First-principles data

HSE06 gives orthorhombic RhSn2 (Cmce, #64) (r²SCAN geometry, b < c < a setting) an areal ballistic conductance for transport normal to the (111) plane of 0.379 ×10¹⁵ S/m².
PBEsol predicts that tetragonal YRu2Si2 (I4/mmm, #139) (remark: not checked against measurements) has an areal ballistic conductance for transport normal to the (001) plane of 0.723 ×10¹⁵ S/m², an areal ballistic conductance for transport normal to the (100) plane of 0.545 ×10¹⁵ S/m², an areal ballistic conductance for transport normal to the (110) plane of 0.518 ×10¹⁵ S/m², an areal ballistic conductance for transport normal to the (101) plane of 0.579 ×10¹⁵ S/m², an areal ballistic conductance for transport normal to the (111) plane of 0.525 ×10¹⁵ S/m² and an orientation-averaged ballistic conductance per unit area of 0.602 ×10¹⁵ S/m².
PBEsol gives MAX-phase Ti2GeC (at the r2SCAN equilibrium geometry) an areal ballistic conductance for transport normal to the (0001) plane of 0.487 ×10¹⁵ S/m², an areal ballistic conductance for transport normal to the (10-10) plane of 0.589 ×10¹⁵ S/m², an areal ballistic conductance for transport normal to the (11-20) plane of 0.593 ×10¹⁵ S/m² and an areal ballistic conductance for transport normal to the (10-11) plane of 0.601 ×10¹⁵ S/m².
r2SCAN gives CaPdIn (Pnma) (r2SCAN structure, axes b < a < c) an areal ballistic conductance for transport normal to the (111) plane of 0.513 ×10¹⁵ S/m².
PBEsol gives orthorhombic Ba2Pd5Ge4 (Cmce, #64) (after r2SCAN structural relaxation, unit cell with c < a < b) an areal ballistic conductance for transport normal to the (111) plane of 0.301 ×10¹⁵ S/m².
r2SCAN predicts that orthorhombic Lu2NiSn6 (Cmmm, #65) (r²SCAN geometry, a < c < b setting) has an areal ballistic conductance for transport normal to the (001) plane of 0.438 ×10¹⁵ S/m², an areal ballistic conductance for transport normal to the (100) plane of 0.506 ×10¹⁵ S/m², an areal ballistic conductance for transport normal to the (010) plane of 0.233 ×10¹⁵ S/m², an areal ballistic conductance for transport normal to the (110) plane of 0.499 ×10¹⁵ S/m², an areal ballistic conductance for transport normal to the (101) plane of 0.457 ×10¹⁵ S/m² and an areal ballistic conductance for transport normal to the (011) plane of 0.434 ×10¹⁵ S/m².
LAK gives beta-NbPd3 (Pmmn, #59) (after r2SCAN structural relaxation, unit cell with c < a < b) an areal ballistic conductance for transport normal to the (001) plane of 0.260 ×10¹⁵ S/m², an areal ballistic conductance for transport normal to the (100) plane of 0.613 ×10¹⁵ S/m², an areal ballistic conductance for transport normal to the (010) plane of 0.205 ×10¹⁵ S/m², an areal ballistic conductance for transport normal to the (110) plane of 0.572 ×10¹⁵ S/m², an areal ballistic conductance for transport normal to the (101) plane of 0.447 ×10¹⁵ S/m² and an areal ballistic conductance for transport normal to the (011) plane of 0.259 ×10¹⁵ S/m².
PBEsol predicts that A15 Mo3Sn (remark: not checked against measurements) has an areal ballistic conductance for transport normal to the (001) plane of 0.780 ×10¹⁵ S/m², an areal ballistic conductance for transport normal to the (110) plane of 0.759 ×10¹⁵ S/m², an areal ballistic conductance for transport normal to the (111) plane of 0.758 ×10¹⁵ S/m² and an orientation-averaged ballistic conductance per unit area of 0.767 ×10¹⁵ S/m².
r2SCAN with spin–orbit coupling predicts that PtHg2 (P4/mmm) (r2SCAN structure) (remark: the lattice has imaginary phonons at 295 K in one or more functionals) has an areal ballistic conductance for transport normal to the (001) plane of 0.509 ×10¹⁵ S/m², an areal ballistic conductance for transport normal to the (100) plane of 0.533 ×10¹⁵ S/m², an areal ballistic conductance for transport normal to the (110) plane of 0.657 ×10¹⁵ S/m², an areal ballistic conductance for transport normal to the (101) plane of 0.488 ×10¹⁵ S/m² and an areal ballistic conductance for transport normal to the (111) plane of 0.485 ×10¹⁵ S/m².
RPBE gives hexagonal SrAu5 (P6/mmm, #191) (remark: not checked against measurements) an areal ballistic conductance for transport normal to the (0001) plane of 0.693 ×10¹⁵ S/m², an areal ballistic conductance for transport normal to the (10-10) plane of 0.485 ×10¹⁵ S/m², an areal ballistic conductance for transport normal to the (11-20) plane of 0.503 ×10¹⁵ S/m², an areal ballistic conductance for transport normal to the (10-11) plane of 0.649 ×10¹⁵ S/m² and an orientation-averaged ballistic conductance per unit area of 0.583 ×10¹⁵ S/m².
r2SCAN with spin–orbit coupling gives cubic Li2PdAl (F-43m, #216) (at the r2SCAN equilibrium geometry) an areal ballistic conductance for transport normal to the (001) plane of 0.931 ×10¹⁵ S/m², an areal ballistic conductance for transport normal to the (110) plane of 0.884 ×10¹⁵ S/m² and an areal ballistic conductance for transport normal to the (111) plane of 0.903 ×10¹⁵ S/m².
PBEsol gives hexagonal BaCuP (P63/mmc, #194) (at the r2SCAN equilibrium geometry) an areal ballistic conductance for transport normal to the (0001) plane of 0.0718 ×10¹⁵ S/m², an areal ballistic conductance for transport normal to the (10-10) plane of 0.121 ×10¹⁵ S/m², an areal ballistic conductance for transport normal to the (11-20) plane of 0.121 ×10¹⁵ S/m² and an areal ballistic conductance for transport normal to the (10-11) plane of 0.117 ×10¹⁵ S/m².
r2SCAN gives hexagonal LuRu3B2 (P6/mmm, #191) (remark: not checked against measurements; the lattice has imaginary phonons at 295 K in one or more functionals) an areal ballistic conductance for transport normal to the (0001) plane of 0.788 ×10¹⁵ S/m², an areal ballistic conductance for transport normal to the (10-10) plane of 0.582 ×10¹⁵ S/m², an areal ballistic conductance for transport normal to the (11-20) plane of 0.583 ×10¹⁵ S/m², an areal ballistic conductance for transport normal to the (10-11) plane of 0.746 ×10¹⁵ S/m² and an orientation-averaged ballistic conductance per unit area of 0.672 ×10¹⁵ S/m².
LAK gives orthorhombic ScGe (Cmcm, #63) (remark: not checked against measurements) an areal ballistic conductance for transport normal to the (111) plane of 0.565 ×10¹⁵ S/m² and an orientation-averaged ballistic conductance per unit area of 0.475 ×10¹⁵ S/m².
HSE06 predicts that hexagonal CaCdSn (P-62m, #189) (at the r2SCAN equilibrium geometry) (remark: its Fermi surface is small, so slight doping could change this greatly) has an areal ballistic conductance for transport normal to the (0001) plane of 0.0318 ×10¹⁵ S/m², an areal ballistic conductance for transport normal to the (10-10) plane of 0.0427 ×10¹⁵ S/m², an areal ballistic conductance for transport normal to the (11-20) plane of 0.0434 ×10¹⁵ S/m² and an areal ballistic conductance for transport normal to the (10-11) plane of 0.0386 ×10¹⁵ S/m².
HSE06 predicts that L21 ScCu2In (at the r2SCAN equilibrium geometry) has an areal ballistic conductance for transport normal to the (001) plane of 0.482 ×10¹⁵ S/m², an areal ballistic conductance for transport normal to the (110) plane of 0.495 ×10¹⁵ S/m² and an areal ballistic conductance for transport normal to the (111) plane of 0.528 ×10¹⁵ S/m².
HSE06 predicts that tetragonal LaIrP (I41md, #109) (at the r2SCAN equilibrium geometry) has an areal ballistic conductance for transport normal to the (001) plane of 0.282 ×10¹⁵ S/m², an areal ballistic conductance for transport normal to the (100) plane of 0.363 ×10¹⁵ S/m², an areal ballistic conductance for transport normal to the (110) plane of 0.428 ×10¹⁵ S/m², an areal ballistic conductance for transport normal to the (101) plane of 0.375 ×10¹⁵ S/m² and an areal ballistic conductance for transport normal to the (111) plane of 0.431 ×10¹⁵ S/m².
r2SCAN predicts that tetragonal Ta3Be2 (P4/mbm, #127) (at the r2SCAN equilibrium geometry) has an areal ballistic conductance for transport normal to the (001) plane of 0.947 ×10¹⁵ S/m², an areal ballistic conductance for transport normal to the (100) plane of 0.701 ×10¹⁵ S/m², an areal ballistic conductance for transport normal to the (110) plane of 0.664 ×10¹⁵ S/m², an areal ballistic conductance for transport normal to the (101) plane of 0.915 ×10¹⁵ S/m² and an areal ballistic conductance for transport normal to the (111) plane of 0.881 ×10¹⁵ S/m².
PBEsol predicts that monoclinic Al8Mo3 (C2/m, #12) (remark: not checked against measurements; it has a gap in HSE06, so may be no metal) has an areal ballistic conductance for transport normal to the (111) plane of 0.0179 ×10¹⁵ S/m² and an orientation-averaged ballistic conductance per unit area of 0.0201 ×10¹⁵ S/m².
PBEsol predicts that Li2BaMg2Ge2 (R-3m) (r2SCAN structure) has an areal ballistic conductance for transport normal to the (0001) plane of 0.0818 ×10¹⁵ S/m², an areal ballistic conductance for transport normal to the (10-10) plane of 0.0855 ×10¹⁵ S/m², an areal ballistic conductance for transport normal to the (11-20) plane of 0.0859 ×10¹⁵ S/m² and an areal ballistic conductance for transport normal to the (10-11) plane of 0.0855 ×10¹⁵ S/m².
LAK predicts that orthorhombic LiCaGe2 (Pnma, #62) (crystal structure from r2SCAN, cell edges b, a, c in order of increasing length) has an areal ballistic conductance for transport normal to the (001) plane of 0.186 ×10¹⁵ S/m², an areal ballistic conductance for transport normal to the (100) plane of 0.202 ×10¹⁵ S/m², an areal ballistic conductance for transport normal to the (010) plane of 0.332 ×10¹⁵ S/m², an areal ballistic conductance for transport normal to the (110) plane of 0.330 ×10¹⁵ S/m², an areal ballistic conductance for transport normal to the (101) plane of 0.191 ×10¹⁵ S/m² and an areal ballistic conductance for transport normal to the (011) plane of 0.323 ×10¹⁵ S/m².
r2SCAN with spin–orbit coupling gives Y4Co3Ga16 (P4/mmm) (r2SCAN structure) an areal ballistic conductance for transport normal to the (001) plane of 0.0925 ×10¹⁵ S/m², an areal ballistic conductance for transport normal to the (100) plane of 0.223 ×10¹⁵ S/m², an areal ballistic conductance for transport normal to the (110) plane of 0.215 ×10¹⁵ S/m², an areal ballistic conductance for transport normal to the (101) plane of 0.204 ×10¹⁵ S/m² and an areal ballistic conductance for transport normal to the (111) plane of 0.204 ×10¹⁵ S/m².
r2SCAN gives D03 LaMg3 (at the r2SCAN equilibrium geometry) an areal ballistic conductance for transport normal to the (001) plane of 0.416 ×10¹⁵ S/m², an areal ballistic conductance for transport normal to the (110) plane of 0.433 ×10¹⁵ S/m² and an areal ballistic conductance for transport normal to the (111) plane of 0.439 ×10¹⁵ S/m².
PBEsol predicts that orthorhombic Mg2Cu (Fddd, #70) (axes labelled so that c > b > a) (remark: not checked against measurements) has an areal ballistic conductance for transport normal to the (111) plane of 0.595 ×10¹⁵ S/m² and an orientation-averaged ballistic conductance per unit area of 0.568 ×10¹⁵ S/m².